Computed values

According to optB88-vdW, ReS4Sn in P2/m has a DOS near EF (about ±0.2 eV) of 0.667 states/eV per atom. At the TASK level, Cs4IrS4 in C2/m (remark: not the ground state) shows a magnetic moment per atom of 0.3 μB per atom. At the r2SCAN meta-GGA level, Cs3FO4 in I4/mmm (under 4 GPa) shows a DOS near EF (about ±0.2 eV) of 1.223 states/eV per atom. According to RPA@r2SCAN, BrI in F-43m (remark: doubtful: it includes the strain energy of another functional's geometry) has a formation energy of 0.6 eV/atom. As measured, BrI (Cmc21) has a formation enthalpy of -2.5 kcal/mol (from solid iodine and liquid bromine, calorimetry). At the EAM (force field) level, Mo5TaTi2 in P42/mmc shows a bulk modulus of 209 GPa. At the r2SCAN meta-GGA level, Ir3Pb7 in Im-3m (on the lattice of Ir3Sn7) shows a 589 nm reflectivity of 50.67 %, a 589 nm refractive index of 4.219, an absorption index k at 589 nm of 2.640, a 193 nm refractive index of 1.250 and an absorption index k at 193 nm of 2.619. According to HSE06 hybrid DFT, Ag2CaLaPb2 in P-3m1 has a DOS near EF (about ±0.2 eV) of 0.326 states/eV per atom. At the BLYP level, F5LuSr in C2/c shows a hole effective mass (harmonic mean over directions) of 3.040 m₀. At the BEEF-vdW level, Al3BN2Sb2 in Pm (remark: doubtful: it includes the strain energy of another functional's geometry) shows a formation energy of -0.2 eV/atom. At the PET-MAD-S 1.6 (machine-learned potential) level, Hf3OSi in Cmcm shows an average volume per atom of 16 Å³ per atom. At the MS2 level, Au2In2Bi in P-3m1 (remark: doubtful: it includes the strain energy of another functional's geometry) shows a formation energy of -0.1 eV/atom. At the DFT-LDA level, Hf4TiTa in Amm2 shows a DOS near EF (about ±0.2 eV) of 1.748 states/eV per atom.